DFT results

ωB97M-V//ωB97X-D3(BJ) gives an intermediate in the gas-phase ligand metathesis WHBr4 + BH3 → WH2Br3 + BH2Br (doublet intermediate bearing both the old and the new bond) (remark: not checked against measurements; strong spin-orbit coupling is left out) an enthalpy at 298 K relative to the separated reactants of -78.8 kJ/mol.
r2SCAN with HSE06 band edges predicts that a cadmium substitutional on yttrium in rhombohedral yttrium oxyfluoride in R-3m, no. 166 (growth conditions chosen to minimise the dopant's formation energy, chemical potentials of -1.42 eV (Cd) and -8.27 eV (Y) referenced to the elements) (remark: the defect may not keep this charge in a larger cell; an unsure finite-size correction; not checked against measurements) has a formation energy with Fermi level at valence band top (charge -5) of 29.23 eV.